Calculated properties

Ba₂SrPd₄Bi₃ in P4̄m2, no. 115 by r2SCAN+rVV10 => ρλ along the worst axis 57.7 ×10⁻¹⁶ Ω m²
V₃WRu₂ in P4/mmm, no. 123 by DFT-r2SCAN => saturation magnetization 0.094 T, electron spin polarisation at εF 54 %
BaVO(H₂PO₄)(PO₄)·H₂O in P2₁/c, no. 14 by r2SCAN+U => density of states effective mass for electrons 15 m0, effective density of states in the conduction band at 300 K 1.4e+21 cm^-3, energy distance to the next-lowest conduction band with the same spin orientation 0.00 eV, energy separation to the opposite-spin conduction band minimum 0.75 eV, mh 11 m0, hole DOS mass mdh 7.6 m0
CoRhTe₄ in P2/m, no. 10 by r2SCAN+rVV10 => real part of the dielectric function at 633 nm 3.1, ε2 at 633 nm 20
Ba2Ag2Au in Amm2 by DFT-r2SCAN => D(EF) with spin-orbit interaction 0.53 per eV per atom
Sr5Pd3 in I4/mcm by DFT-r2SCAN => dNN(Pd–Pd) 2.76 Å, distance between the nearest strontium and palladium atoms 3.21 Å
CsNaTcF₆ in P3̄1c, no. 163 by r2SCAN shifted to the HSE06 gap => lowest photon energy with direct absorption coefficient α_dir ≥ 1 μm⁻¹ 5.98 eV, calculated absorption onset energy minus bandgap 1.47 eV, lowest photon energy with direct absorption coefficient α_dir ≥ 10 μm⁻¹ 7.71 eV, absorption coefficient at 589 nm from direct transitions 0.00 per μm, limiting efficiency of a 0.5-micrometre-thick solar cell based on the direct absorption spectrum 0.0 %
Y₃IrGa₅ in P6̄2m, no. 189 by DFT-r2SCAN => Bader volume averaged over Y sites 15.8 Å3, Bader volume averaged over Ir sites 25.5 Å3, Bader volume averaged over Ga sites 20.9 Å3
Sr₃CaAg₂ in C2/m, no. 12 by DFT-r2SCAN => dNN(Ag–Ag) 2.87 Å, distance between the nearest calcium and silver atoms 3.17 Å, distance between the nearest strontium and silver atoms 3.26 Å
C₁₅H₁₇NO in P2₁, no. 4 by r2SCAN+rVV10 shifted to the HSE06 gap => long-wavelength limit of the optical refractive index n∞ 1.70, high-frequency dielectric constant 2.89, refractive index n (λ = 589 nm) 1.73, zero-frequency electronic birefringence Δn(0) 0.120, birefringence (λ = 589 nm) 0.135, Abbe no. 33
EuHgPb in P63mc by DFT-r2SCAN => Vzz at the Eu nucleus 1.12 ×10²¹ V/m², η of the EFG at Eu 0.15, size of the Eu NMR quadrupolar coupling CQ 24.6 MHz, highest pure quadrupole resonance frequency of europium 7.34 MHz, Vzz at the Pb nucleus 5.39 ×10²¹ V/m², η of the EFG at Pb 0.13
MgPt₂Sn₂ in C2/m, no. 12 by DFT-r2SCAN => distance between the nearest platinum and tin atoms 2.68 Å, distance between the nearest magnesium and platinum atoms 2.84 Å
V₂FeRh₅ in Pbam, no. 55 by DFT-r2SCAN => distance between the nearest iron and rhodium atoms 2.59 Å, distance between the nearest vanadium and rhodium atoms 2.62 Å
Ra2Cu(PO4)2 in C2/m by DFT-r2SCAN => distance between the nearest phosphorus and oxygen atoms 1.52 Å, distance between the nearest copper and oxygen atoms 1.95 Å, distance between the nearest radium and oxygen atoms 2.71 Å
La₃LuBeS₇ in P6₃, no. 173 by DFT-r2SCAN => atomic volume 23.7 Å^3/atom
ScNiSn2 in Cmcm by DFT-r2SCAN => ratio of absorption cross-section to particle volume for a small sphere suspended in water at wavelengths of 400 to 700 nm 12 μm²/μm³, ratio of absorption cross-section to particle volume for a small sphere suspended in water at wavelengths of 700 to 1350 nm 4.7 μm²/μm³